## NpAsTe (P4/nmm, No. 129), (100) facet, t_film = 10.1 Å
GGA-PBEsol results
net spin moment: 1.2 Bohr magnetons per atom

## Cr4Al, (110) film, about 9 Å thick ({310} on the underlying cubic axes), with Mo for the outermost Cr
rev-vdW-DF2 results
DOS near E_F (about ±0.2 eV): 0.835 states/eV per atom

## Hf3Te2 (I4/mmm, No. 139), I incorporated on the Te sublattice (I_Te), substitution level 1/10
HSE06+D3(BJ) results
DOS near E_F (about ±0.4 eV): 0.368 states/eV per atom

## beta-silicon nitride, Nb incorporated on the Si sublattice (Nb_Si), substitution level 1/18
r2SCAN+rVV10 results
net μ_spin per cell: 1 μ_B
maximum atom-resolved spin moment: 0.684 μ_B

## niobium diselenide (NbSe2) (P63/mmc, No. 194), Ti incorporated on the Nb sublattice (Ti_Nb) (site 2 of 2), x_Ti = 25%
r2SCAN+rVV10 results
DOS near E_F (about ±0.4 eV): 0.584 states/eV per atom

## Mo2S2SeTe (Pm, No. 6), two-dimensional (2D) nanosheet, 4-layer
MACE-MPA-0+D3(BJ) (machine-learned potential) results
energy of cleavage: 0.6 J m-2

## Pt2SnSb3 (Pm), Pb substituting for Sb (site 3 of 3), 16.7% Pb
r²SCAN results
DOS near E_F (about ±0.4 eV): 0.296 states/eV per atom

## Zn3S2Te (P63mc, No. 186), (10-10) facet, t_film = 10.3 Å
GGA-PBEsol results
ionization potential (IP): 4.5 eV

## CdHg2S3 (Imm2), (100) surface, 8.3 Å film
WC results
EA: 4.5 eV

## D022 titanium trialuminide
HSE12s results
DOS near E_F (about ±0.4 eV): 0.364 states/eV per atom

## Sc4PdNi2Ag (R-3m, No. 166), neutral Sc-on-Pd antisite defect (Sc_Pd), periodic cell with 32 atoms
vdW-DF3-opt2 results
DOS near E_F (about ±0.4 eV): 0.865 states/eV per atom

## Ga5Al7 (C2/m, No. 12), neutral Al vacancy (V_Al) (next to 8 Al and 4 Ga), Al-rich environment, 36 atoms per supercell
r²SCAN results
formation enthalpy: 0.0 eV

## BaCuSi (P4/nmm), neutral Si vacancy, 24-atom cell
r²SCAN results
DOS near E_F (about ±0.4 eV): 0.523 states/eV per atom

## MgPb4Se5 (C2/m), (100) surface, 6.1 Å film
HSE06 results
mean nearest-neighbour (NN) spacing: 2.706 Å
z_max − z_min of the slab's atomic positions: 4.477 Å
shortest interatomic distance: 2.528 Å

## m-lanthanum niobate, Mo incorporated on the La sublattice (Mo_La), substitution level 1/4
r²SCAN results
net μ_spin per cell: 3 μ_B

## WRh4Pt4 (I4/mmm, No. 139)
rMS-RPBEl results
remark: doubtful: it includes the strain energy of another functional's geometry
formation enthalpy: -0.2 eV/atom

## HfZr3V4C6N2 (Pm, No. 6)
HISS+SOC results
remark: doubtful: it includes the strain energy of another functional's geometry
alloy formation enthalpy from the R-3m parent compounds Hf2V2C3N and Zr2V2C3N: 2.161 meV per atom

## BaPdCuSb2 (P4/nmm), (100) surface, 7.0 Å film
r²SCAN results
DOS near E_F (about ±0.2 eV): 0.708 states/eV per atom

## TaMnPt2 (P4/mmm, No. 123), neutral Pt-on-Mn antisite defect (Pt_Mn), 32-atom supercell, referenced to the pure elements
SevenNet-0 (machine-learned potential) results
remark: doubtful: it relaxed to a cell whose proportions differ from the given one's by over 8%
formation enthalpy: -0.8 eV

## TaNi5 (C2/m), (100) surface, 15.2 Å film
r2SCAN+rVV10 results
specific surface energy: 3.0 J m-2

## Mg5Rh6Te (Cmmm, No. 65), (010) facet, t_film = 6.6 Å
r²SCAN results
specific surface energy: 1.8 J m-2

## Co3Cu5 (R-3m, No. 166), (11-20) facet, t_film = 3.7 Å
GGA-PBEsol results
vacuum work function: 4.5 eV

## PdAu4In (C2/m, No. 12), (100) facet, t_film = 8.7 Å
r2SCAN+SOC results
vacuum work function: 5.1 eV

## CaTiSeO6 (P312, No. 149)
PBEsol+DMFT results
largest long-lived d-shell local moment in the paramagnetic state: 0.038 μ_B
largest instantaneous d-electron local moment: 1.147 μ_B